Computed values

With r2SCAN+rVV10, we obtain for antipolar Pbca-Hf$_{0.5}$Zr$_{0.5}$O$_2$ with 6.25% of the host cations replaced by tin (clamped to the polar phase's (001) plane at 0% biaxial strain, in its own lowest orientation, one quasi-random Hf15Zr15Sn2O64 cell) a Bader charge of Sn (average) of 2.60 e, a Bader charge of Hf (average) of 2.73 e, a Bader charge of Zr (average) of 2.69 e and a Bader charge of O (average) of -1.35 e. With r2SCAN+rVV10, we obtain for Sn:HfO$_2$ in the non-polar Pbcn phase, 6.25% Sn on cation sites (clamped to the polar phase's (111) plane at +2% biaxial strain, in its own lowest orientation, one quasi-random Hf30Sn2O64 cell) a Bader charge of Sn (average) of 2.61 e, a Bader charge of Hf (average) of 2.74 e and a Bader charge of O (average) of -1.37 e.